Computed values

Formula, Space group, System, Functional, Remark, E_vac − E_VBM [eV]
AuAgCs2Te2(11-20) slab, P-6m2, 9.5 Å thick, revTPSS, -, 4.05
TlI3 (thallous triiodide), Pnma, "(001) slab, 4.8 Å thick", r2SCAN meta-GGA, -, 6.33
GaIn2PSb2(100) slab, I-4m2, 10.9 Å thick, r2SCAN+SOC, -, 4.68
HfSnPtSe6, -, sheet, MS1, -, 5.93
Zr3S2Se4, C2/m, "two-dimensional structure, 1 layer thick", r2SCAN+D3(BJ), -, 6.11
SnGe4Si(100) slab, I-4m2, "hydrogen-terminated film, 6.1 Å thick", DFT (PBEsol), -, 4.49
GaBNP, C2/m, "sheet, 1 layer", HSE06+D3, -, 5.88
Ga2InAsSb2(010) slab, Cm, 6.5 Å thick, DFT (PBEsol), -, 4.71
ZnCd4O5(11-20) slab, R3m, 7.0 Å thick, HISS, -, 7.04
HfS2 (hafnium(IV) sulfide), R-3m, "two-dimensional structure, number of layers: 3", MGGAC, -, 7.11
Sc4GeO8(100) slab, C2/m, 10.1 Å thick, DFT (PBEsol), -, 8.28
orthorhombic TlO4Cl(010) slab, -, 8.6 Å thick, r2SCAN meta-GGA, -, 7.56
LaH2I, P-3m1, "sheet, 2 layers", rVV10, -, 6.24
NbK3O2S2(110) slab, Fmm2, 6.9 Å thick, DFT (PBEsol), -, 5.25
Al5As3Sb2(010) slab, Cm, 8.3 Å thick, HSE06 hybrid DFT, -, 5.56
CoTeO3 (cobalt(II) tellurite), Pnma, "(001) slab, 5.3 Å thick", HISS, not the ground state, 6.78
Al2InSb3(100) slab, C2, 20.0 Å thick, HSE12, -, 5.21
Li2O (dilithium oxide), P4_2/mnm, "(001) slab, 10.7 Å thick", DFT-LDA, -, 5.18
NiPSe3, R-3, "sheet, 2 layers", r2SCAN+D3(BJ), not the ground state, 5.22
Zn2SiO4 (zinc orthosilicate), I-42m, "(101) slab, 4.0 Å thick", r2SCAN meta-GGA, -, 7.19
AgIBr2, C2/m, "(100) surface, 7.4 Å film", HSE06 hybrid DFT, -, 6.44
Ga2InTe3, Cm, "two-dimensional structure, number of layers: 2", rVV10, -, 5.08
InBiSe3(010) slab, Pnma, 6.1 Å thick, BLYP, -, 5.08
InCu2LaO4(11-20) slab, P-3m1, 5.4 Å thick, r2SCAN+rVV10, -, 4.08
GeS2 (germanium disulphide), Fdd2, "(100) slab, 9.2 Å thick", BEEF-vdW, -, 5.99
HgCd2S2Te(100) slab, I-4m2, 10.8 Å thick, r2SCAN+D4, -, 5.53
antifluorite magnesium methanide(111) slab, -, 18.8 Å thick, r2SCAN meta-GGA, -, 3.02
NH4At(110) slab, P-43m, 15.4 Å thick, HSE06 hybrid DFT, -, 5.44
OsCs2O2Cl4(100) slab, I4/mmm, 7.2 Å thick, r2SCAN+rVV10, -, 6.15
NaO2Cl(100) slab, C2/c, 8.7 Å thick, TASK, -, 5.17
NbSe2Cl2, P-1, "two-dimensional structure, 1 layer thick", DFT-LDA, -, 5.44
LiCl, P42/mnm, "(100) surface, 13.1 Å film", HSE06 hybrid DFT, -, 8.49